Computed values

YTaO₄ [P-4m2] (using the BiTaO₄ cell parameters) was studied in r2SCAN meta-GGA, where its hole mass (harmonic mean over directions) equals 1.852 m_e.
Co₃Ni₂Cu₂ [R3m] (P = 6 GPa) was studied in r2SCAN meta-GGA, where its lattice constant a equals 2.453 Å, its lattice constant c equals 42.65 Å, its density equals 9.441 g/cm³, its mean distance to the nearest neighbour equals 2.437 Å, its shortest distance from Cu to its first shell of neighbours equals 2.453 Å and its longest distance from Cu to its first shell of neighbours equals 2.528 Å.
Rh₄Zn₃Sn [I4/mmm] was studied in GGA-PBEsol, where its volume equals 13.9 Å³/atom.
Within GGA-PBEsol, K₂SnHfSe₄ [Imma] is found to have a calculated band gap of 0.27 eV.
Within GGA-PBEsol, a free-standing 2D crystal of GeSeTe (isotropic in-plane strain of -0.5%) is found to have a lowest optical phonon at the zone centre (negative if imaginary) of 75.87 cm⁻¹.
CaSbO₃ [R-3] (using the CaBiO₃ cell parameters) was studied in HLE17, where its onset of strong absorption (10 per μm) equals 2.184 eV, its reflectance at 589 nm equals 24.66 %, its refractive index at 589 nm equals 2.945, its extinction coefficient at 589 nm equals 0.273, its refractive index at 193 nm equals 1.723 and its extinction coefficient at 193 nm equals 1.243.
Within PET-OMat-S (machine-learned potential), CaSe [P6₃/mmc] is found to have a bulk modulus of 46 GPa. Experiment gives CaSe (Fm-3m) a bulk modulus of 51 GPa.
Within rev-vdW-DF2, NbWS₃Se [R3m] is found to have a density of states within about 0.2 eV of the Fermi level of 0.472 states/eV per atom.
Ca2SiSe4 [P21/m] was studied in HSE06 hybrid DFT, where its mean distance from the Se site to its first shell of neighbours equals 2.258 Å.
OsO₂F₄ [P6₁] was studied in r2SCAN+rVV10+SOC (remark: doubtful), where its electron effective mass equals 6.41 m_e.
GaMnIr₂ [P4/mmm] (parallel magnetic moments) was studied in r2SCAN meta-GGA, where its density of states within about 0.4 eV of the Fermi level equals 0.417 states/eV per atom and its largest spin moment on one atom equals 3.673 μB.
Sr₂Mn₄SnSi₃ [Amm2] was studied in HSEsol, where its calculated band gap equals 0.00 eV.